Computed values

| Crystal | Case | Functional | Remark | Zn 2p3/2 binding energy (referenced to the vacuum level of the adsorbate-free surface, calibrated to one measured line) [eV] |
|---|---|---|---|---|
| clean amorphous InGaZnO₄ | surface Zn atom (bonded to 3 O, and to O of the adsorbate; 1.6 Å below the adsorbate-free surface's top heavy atom) beside intact adsorbed EtOH, adsorbate coverage of 0.86 per nm² | r2SCAN ΔSCF on r2SCAN+rVV10 geometries | its lab check passed, but had no case like this; one small patch, and a learned potential made the glass; its calibration, in a metal, may not carry over | 1027.49 |